formula, symmetry, functional, remark, net magnetic moment [μB/atom]
rhombohedral BaTiO3, R3m, DFT (PBE), -, 0.00
RhPdH3, R3m, DFT (PBEsol), -, 0.00
Br, "I41/amd, no. 141", r2SCAN+D3, -, 0.00
KNbTe2, "P63/mmc, no. 194", r2SCAN meta-GGA, -, 0.00
Li4N4NpZr, "P-3m1, no. 164", r2SCAN meta-GGA, -, 0.30
Ag2Cu2O8PbPd2, "Fmmm, no. 69", r2SCAN meta-GGA, the magnetic order is undecided, 0.05
AgF6LiSn, "R3, no. 146", r2SCAN meta-GGA, -, 0.00
Cl3I4P, "P-1, no. 2", r2SCAN+D4, -, 0.00
YScS3, Pnma, DFT (PBE), -, 0.00
CuNiO4Sr2, "P4/mmm, no. 123", r2SCAN meta-GGA, -, 0.00
Al2Ga2Sr3, "Immm, no. 71", r2SCAN meta-GGA, -, 0.00
Al6Ni3Si, "R-3m, no. 166", DFT (PBE), -, 0.00